| compound | space group | case | method | result |
|---|---|---|---|---|
| NbAu2 | I4/mmm | - | PBEsol | bulk modulus B 188 GPa |
| VPd | P4/nmm | - | PET-OMat-S (machine-learned potential) | bulk modulus B 179 GPa |
| ScTi2Al4 | I4/mmm | neutral Ti-on-Sc antisite, 28-atom cell | LDA | electronic DOS in a window of about ±0.4 eV centered on the Fermi energy 0.912 states/eV per atom |
| powellite (CaMoO4) | - | Te-for-Ca substitution (Te_Ca), 1 of 8 replaced | r2SCAN | length of lattice vector a 5.226 angstrom; length of lattice vector c 11.35 angstrom; mean dopant-site bond length (CN = 8) 2.447 angstrom; volumetric strain based on volume per atom -0.363 % |